First-principles data

polar orthorhombic (Pca21) ZrO2 with La on 12.5% of the cation sites, Ge on 6.25% of the cation sites and compensating vacancies on 3.12% of the O sites, stress-free, one quasi-random Zr26La4Ge2O62 cell, single domain, axis 1 the long one and 3 along the polarization as counted from fluorite / HSE06 (remark: not checked against measurements; the polar phase is strongly distorted; a more distorted form of the stress-free polar phase is lower) / piezoelectric charge constant d33 -0.6 pm/V / piezoelectric charge constant d31 -5.0 pm/V / piezoelectric charge constant d32 -0.6 pm/V / piezoelectric charge constant d15 -0.9 pm/V / piezoelectric charge constant d24 14.4 pm/V / d33,f of a substrate-clamped film along the c axis -2.11 pm/V